Simulation summary

Task: estimate the a mean-field microkinetic model on rev-vdW-DF2 (worse than guessing on published processes) result for thermal ALD of Rh on Rh(111) from RhCl3, then CH3CH2OH (doses: 10 Pa for 2 s then 100 Pa for 10 s, with 5 s purges) (remark: this model missed its lab check; no growth of Rh; that may be false, as this functional puts deposition too far uphill; growth may be false, as a reactant would probably just condense).
Answer: net Rh gain per ALD cycle at a substrate temperature of 100 °C 0.00 atoms/nm² and net Rh gain per ALD cycle at a substrate temperature of 200 °C 0.036 atoms/nm²

Task: estimate the a mean-field microkinetic model on optB88-vdW//rev-vdW-DF2 (worse than guessing on published processes) result for thermal ALD of RhSi on Si-terminated MnP-type RhSi(011) (axes b < a < c) from Rh(C2H4)2Cp, then SiHCl3, then H2 (doses: 10 Pa for 2 s then 100 Pa for 10 s then 100 Pa for 10 s, with 5 s purges) (remark: this model missed its lab check; the model has no sink for the precursor's carbon, so any that stays limits growth; some by-products' volatility is assumed; no growth of RhSi, with solid SiC favoured; that may be false, as this functional puts deposition too far uphill).
Answer: net Rh gain per ALD cycle at a substrate temperature of 200 °C 0.00 atoms/nm² and net Si gain per ALD cycle at a substrate temperature of 200 °C 0.00 atoms/nm²